| Compound | Space group | Case | Method | Remark | Result |
|---|---|---|---|---|---|
| ZnMn2GeO6 | R3, no. 146 | - | PET-OMat-S (machine-learned potential) | - | min. optical phonon freq. at Γ (imag. as negative) 101.8 cm-1 |
| Pt2ZrS3Te3 | P3m1, no. 156 | - | rev-vdW-DF2 | - | computed energy gap 0.00 eV |
| Mg3GaSn4 | Pmmm | +1% biaxial strain in the (001) plane | GGA-PBEsol | - | mean density of states in a window of roughly ±0.2 eV centred on E_F 0.444 states/eV per atom; energy relative to the unstrained structure 0.854 meV/atom; average in-plane stress (σ_xx + σ_yy)/2 (tensile > 0) 0.564 GPa |
| Ba-La-Cu compound BaLa2Cu | R-3m, no. 166 | - | GGA-PBEsol | - | min. optical phonon freq. at Γ (imag. as negative) 28.63 cm-1 |
| hafnium palladium arsenide Hf2PdAs4 | P-4m2, no. 115 | - | PET-MAD-S 1.6 (machine-learned potential) | - | bulk elastic modulus 122 GPa |
| ZrSeS4 | P2/m | - | r2SCAN+D3(BJ) | - | effective mass of electrons 0.23 m_e |
| Cr-Rh compound CrRh | Pmma, no. 51 | shear strain of +5.4% between the [010] and [001] directions | r²SCAN | - | average nearest-neighbor distance ⟨d_NN⟩ 2.523 angstrom; smallest first-neighbour distance of rhodium 2.523 angstrom; distance from Rh to its farthest first-shell neighbor 2.835 angstrom |
| UCo4Pb | F-43m | - | PET-OMat-S (machine-learned potential) | - | V/N 14.4 Å³ per atom |
| lanthanum iron silicide LaFe2Si | P6_3/mmc, no. 194 | - | GGA-PBEsol | - | shear sound speed (polycrystalline) 2.687 km/s; θ_D^el 343.1 K |
| MoSnPt3Se10 | P3m1 | - | HSE | doubtful: it includes the strain energy of another functional's geometry | formation energy -0.40 eV atom⁻¹ |
| francium nickel hydride Fr2NiH4 | I4/mmm, no. 139 | at 1.5 GPa | HSE | - | effective mass of electrons 0.49 m_e |
| V-Ag compound VAg8 | I4/mmm, no. 139 | - | GGA-PBEsol | - | n(589 nm) 1.545 |
| rhombohedral perovskite LaCuO3 | - | uniaxially strained by -2% along [0001] | HSE | - | mean density of states in a window of roughly ±0.2 eV centred on E_F 0.161 states/eV per atom |
| lutetium nickel carbide LuNiC2 | P4/nmm, no. 129 | - | GGA-PBEsol | - | V/N 10.6 Å³ per atom |
| Ag2GaBSe4 | Aem2, no. 39 | - | HSE | - | computed energy gap 0.97 eV |
| bismuth selenide BiSe2 | C2/m, no. 12 | -3.6% uniaxial deformation along [010], cell otherwise fixed | r2SCAN+D3(BJ) | - | effective mass of electrons 0.23 m_e |